Simulation summary

At the r2SCAN+rVV10 level, trigonal CaPt₆B₄ (P3̄m1) shows a width of the hyperbolic range of photon energy of 0.00 eV, a chroma C* of 8, a lightness L* of 72, a redness a* of 6, a yellowness b* of 6 and a least plasma energy over polarisations of 4.27 eV.

According to r2SCAN+rVV10, monoclinic ordered Zr₀.₅Ti₁.₅CF₂ (Pm) has a width of the hyperbolic range of photon energy of 1.69 eV, a chroma C* of 15, a lightness L* of 68, a redness a* of 4, a yellowness b* of 14 and a least plasma energy over polarisations of 0.27 eV.

At the r2SCAN+rVV10 level, trigonal Hf₂NCl₂ (P3̄m1) shows a width of the hyperbolic range of photon energy of 1.24 eV, a chroma C* of 10, a lightness L* of 74, a redness a* of 4, a yellowness b* of 9 and a least plasma energy over polarisations of 0.53 eV.

At the r²SCAN level, hexagonal RaAu₂ (P6/mmm) shows a width of the hyperbolic range of photon energy of 0.00 eV, a chroma C* of 9, a lightness L* of 74, a redness a* of -4, a yellowness b* of 8 and a least plasma energy over polarisations of 3.19 eV.